formula	space group	theory	result
C<sub>14</sub>H<sub>24</sub>AuKN<sub>2</sub>O<sub>6</sub>S<sub>2</sub>	#2	r2SCAN+rVV10	m<sub>e</sub>* (DOS) 2.9 m₀; effective density of states at the conduction band edge at 300 K 1.2e+20 cm^-3; energy separation between the two lowest conduction bands 0.57 eV; hole effective mass 21 m₀; hole DOS mass m<sub>dh</sub> 14 m₀; effective density of states in the valence band at 300 K 1.3e+21 cm^-3
C6H12PN3S	R3m	r2SCAN+rVV10	m<sub>e</sub>* (DOS) 2.3 m₀; effective density of states at the conduction band edge at 300 K 8.9e+19 cm^-3; energy separation between the two lowest conduction bands 0.35 eV; hole effective mass 3.0 m₀; hole DOS mass m<sub>dh</sub> 4.9 m₀; effective density of states in the valence band at 300 K 2.7e+20 cm^-3
Rb2CuAuBr6	I4/mmm	r2SCAN+rVV10	m<sub>e</sub>* (DOS) 1.8 m₀; effective density of states at the conduction band edge at 300 K 5.9e+19 cm^-3; energy separation between the two lowest conduction bands 2.73 eV; hole effective mass 0.27 m₀; hole DOS mass m<sub>dh</sub> 0.92 m₀; effective density of states in the valence band at 300 K 2.2e+19 cm^-3
CsFeBP<sub>2</sub>O<sub>8</sub>(OH)	#14	r2SCAN+U	m<sub>e</sub>* (DOS) 28 m₀; effective density of states at the conduction band edge at 300 K 3.6e+21 cm^-3; energy of the next same-spin conduction band above the lowest conduction band 0.01 eV; hole effective mass 10 m₀; hole DOS mass m<sub>dh</sub> 10 m₀; effective density of states in the valence band at 300 K 8.3e+20 cm^-3